Simulation summary

According to HSE, gallium replacing magnesium complexed with an oxygen vacancy defect in MgO (charge 0, spin 1/2, about C4v symmetry, nucleus: Ga with 5 O at 2.23 to 2.34 Å, part of the defect and with the most spin) (remark: the isotropic part lacks core polarization) has a principal ⁶⁹Ga hyperfine value (smallest in size) of 5487 MHz, a principal ⁶⁹Ga hyperfine value (middle in size) of 5507 MHz and a principal ⁶⁹Ga hyperfine value (largest in size) of 5507 MHz.
According to GGA-PBEsol, wurtzite AlN with Zn on 8.33% of the cation sites and Ti on 8.33% of the cation sites ((0001) film at -1% biaxial strain, one quasi-random Al40Zn4Ti4N48 cell, uniform polarization reversal through the layered hexagonal structure) (remark: the same calculation in r2SCAN+rVV10 missed its lab check; real films switch at far lower fields) has an intrinsic coercive field from the path's steepest slope (forward) of 32.8 MV/cm and an intrinsic coercive field from the path's steepest slope (backward) of 32.1 MV/cm.
According to r²SCAN, Ir on Ti's site in tetragonal BaTiO3 in P4mm (remark: the perfect host is probably unstable at 0 K) has a distance from the Ir atom to its nearest neighbour, O (charge +3) of 1.90 Å, a displacement of the Ir atom from the lattice site (charge +3) of 0.15 Å, a distance from the Ir atom to its nearest neighbour, O (charge +2) of 1.91 Å, a displacement of the Ir atom from the lattice site (charge +2) of 0.14 Å, a distance from the Ir atom to its nearest neighbour, O (charge +1) of 1.92 Å and a displacement of the Ir atom from the lattice site (charge +1) of 0.13 Å.
According to PBE0-D3(BJ)/SMD//B3LYP-D4 with no outer waters, the aqueous conversion of [Mn(C6H5O7)(H2O)3] (octahedral, quintet, ligand bound by 1 alcohol O and 2 carboxyl O, protonated at carboxyl O) to [Mn(C6H6O7)(OH)(H2O)2] (octahedral, quintet, ligand bound by 1 alcohol OH and 2 carboxyl O, protonated at carboxyl O and coordinated alcohol O) (balanced by liquid water; ligand, in any protonation state: citrate) (remark: not checked against measurements) has a standard Gibbs energy change at 25 °C of 2.6 kJ/mol.